First-principles data

| formula | space group | theory | lowest Γ-point phonon frequency excluding acoustic modes (imaginary reported as negative) [cm⁻¹] |
|---|---|---|---|
| Zr3Pt | Cmcm | DFT (r2SCAN) | 68.09 |
| Fr<sub>3</sub>KBr<sub>4</sub> | Cmmm, No. 65 | DFT (PBEsol) | 20.03 |